First-principles data

DFT-r2SCAN predicts that orthorhombic LaGdRh2Sn4 in Amm2 has a formation energy of -0.76 eV per atom.
DFT-r2SCAN gives trigonal Mn3Cr2S6 in P-3m1 (remark: the magnetic order is undecided) a net magnetic moment of 1.00 μB per atom.
DFT-r2SCAN gives cubic BaSrCuNbO6 in F-43m a volume of 12.7 Å³ per atom.
DFT-r2SCAN gives orthorhombic Rb2HfF6 in Cmcm a net magnetic moment of 0.00 μB per atom.
r²SCAN+rVV10 predicts that beta-ZnP2O6 has a formation energy of -2.23 eV per atom. Measurements on ZnP2O6 (phase not stated) find a formation enthalpy of -497.9 kcal/mol (single crystal, 298.15 K).
DFT-r2SCAN gives orthorhombic Na5Ni6As6 in Cmm2 a net magnetic moment of 0.00 μB per atom.
DFT-PBE predicts that monoclinic CuInP2S6 in Cc has a density of 2.91 g/cm³, an energy above competing phases of -2 meV/atom and a cohesive energy of 3.46 eV/atom.
r²SCAN+rVV10 gives orthorhombic LiYbBi in Pnma a net magnetic moment of 0.00 μB per atom.